## clean RuAl(110) surface, surface Al atom (bonded to 6 Ru and 4 Al, and to C of the adsorbate; level with the adsorbate-free surface's top heavy atom) beside reacted ZnMe2 (split into CH3Zn (on Ru) and CH3 (on Al and Ru)), surface coverage 1.00 nm⁻²
r²SCAN ΔSCF on r²SCAN+rVV10 geometries results
remark: its lab check passed, but had no case like this; other products may be lower
core-level Al 2p3/2 binding-energy shift (relative to the substrate's own line): 0.69 eV
initial-state part of the Al 2p3/2 shift (relative to the substrate's own line): 0.76 eV
final-state (screening) part of the Al 2p3/2 shift (relative to the substrate's own line): -0.07 eV

## α-Al2O3 with a hydroxylated (1-102) facet carrying terminal OH at 4.1 nm⁻² and bridged OH at 4.1 nm⁻², surface Al atom (bonded to 5 O; 1.8 Å below the surface's top heavy atom; one of 5 alike)
PBEsol ΔSCF on r²SCAN+rVV10 geometries results
core-level Al 2p3/2 binding-energy shift (relative to the substrate's own line): 0.48 eV

## bare AlN(10-10), surface Al atom (bonded to 3 N, and to F of the adsorbate; 0.1 Å above the adsorbate-free surface's top heavy atom) beside reacted CF2 (split into CF (on Al and N) and F (on Al)), coverage 1.08 per nm²
r²SCAN ΔSCF on r²SCAN+rVV10 geometries results
remark: its lab check passed, but had no case like this; other products may be lower
core-level Al 2p3/2 binding-energy shift (relative to the substrate's own line): 0.87 eV
initial-state part of the Al 2p3/2 shift (relative to the substrate's own line): 0.38 eV
final-state (screening) part of the Al 2p3/2 shift (relative to the substrate's own line): 0.49 eV

## amorphous SiO2 with 4.1 OH groups/nm², Al atom (in C4H10Al; bonded to 2 C, and to O of the surface) of reacted AlEt3 (split into C4H10Al (on O) and C2H5 (on Si)), surface coverage 0.69 nm⁻²
r²SCAN ΔSCF on r²SCAN+rVV10 geometries results
remark: not checked against measurements; one small patch, and a learned potential made the glass; the surface is metastable, as it has a lower form; other products may be lower
core-level Al 2p3/2 binding-energy shift (relative to Al bonded to 3 C in gaseous AlEt3): 0.38 eV
initial-state part of the Al 2p3/2 shift (relative to Al bonded to 3 C in gaseous AlEt3): 1.01 eV
final-state (screening) part of the Al 2p3/2 shift (relative to Al bonded to 3 C in gaseous AlEt3): -0.63 eV

## adsorbate-free β-Si3N4(0001), Al atom (bonded to 3 N of the surface) of reacted AlCl3 (split into Al (on N) and 3 × Cl (on Si)), surface coverage 0.67 nm⁻²
HSE06 ΔSCF on r²SCAN+rVV10 geometries results
remark: not checked against measurements; the surface is metastable, as it has a lower form; other products may be lower
core-level Al 2p3/2 binding-energy shift (relative to Al bonded to 3 Cl in gaseous AlCl3): -1.95 eV

## Mo(110) with one threefold-site O atom per two top-layer Mo atoms (2×1 periodicity), Al atom (in C4H10Al; bonded to 2 C, and to 2 O of the surface) of reacted AlEt3 (split into C4H10Al (on O) and C2H5 (on Mo)), surface coverage 0.89 nm⁻²
RPBE ΔSCF on r²SCAN+rVV10 geometries results
remark: not checked against measurements; other products may be lower
core-level Al 2p3/2 binding-energy shift (relative to Al bonded to 3 C in gaseous AlEt3, after adding the adsorbate-free surface's work function): -0.86 eV

## clean NiAl(110) surface, surface Al atom (bonded to 6 Ni and 4 Al, and to O of the adsorbate; 0.1 Å above the adsorbate-free surface's top heavy atom; one of 2 alike) beside intact adsorbed CF3COOH, surface coverage 1.08 nm⁻²
RPBE ΔSCF on r²SCAN+rVV10 geometries results
remark: its lab check passed, but had no case like this
core-level Al 2p3/2 binding-energy shift (relative to the substrate's own line): 0.25 eV